DFT results

Compound  Symmetry  Case  Method  Remark  Result  expt.
WVP$_2$  Pmc2$_1$  -  PBEsol  -  softest optical mode frequency at q = 0 (negative if unstable) 152.4 cm^-1; λ 0.445; conduction-electron mean free path at 300 K 3.474 nm  -
ordered GaAs$_{0.8}$Sb$_{0.2}$  Imm2  -  GFN1-xTB (tight binding)  -  θ$_D$^el 265.1 K  -
PdKNaC$_2$  P3m1  -  PBEsol  -  bulk modulus K 42 GPa  -
ordered NiZr$_{0.5}$Ti$_{0.5}$O$_3$  R3  -  PET-OMat-S (machine-learned potential)  -  mean atomic volume 11.0 Å3/atom  -
CaAlSi  Cmcm  -  HLE17  -  DOS within ~0.2 eV of E$_F$ 0.430 states/eV per atom  -
ordered CdS$_{0.75}$Te$_{0.25}$  Amm2  -  Stillinger-Weber (force field)  without LO-TO splitting  highest optical phonon frequency at Γ 367 cm^-1  -
ordered Ac$_2$NOBr$_{0.5}$Cl$_{0.5}$  Cm  -  LDA  -  hole eff. mass (directional harmonic avg.) 3.071 m0  -
InSbS$_3$  Pmn2$_1$  -  PET-OMAD-S+D3(BJ) (machine-learned potential)  -  ΔE$_f$ -0.47 eV/atom  -
ordered KLiSe$_{0.5}$Te$_{0.5}$  P4mm  -1.2% [110] uniaxial strain  HISS  -  calculated minimum vertical band gap 3.602 eV; ΔE vs. the undeformed cell 0.520 meV per atom; σ (uniaxial, tension positive) -0.517 GPa  -
Sn$_5$GeSi$_3$C  Cm  -  PET-MAD-S 1.6 (machine-learned potential)  without LO-TO splitting  highest optical phonon frequency at Γ 561 cm^-1  -
Te  P3221  -  HSE06+D3  -  calculated E$_g$ 1.40 eV  Te (helical chains): band gap 0.33 eV
Hf2GaC  P63/mmc  -  SevenNet-0 (machine-learned potential)  -  softest optical mode frequency at q = 0 (negative if unstable) 35.52 cm^-1  -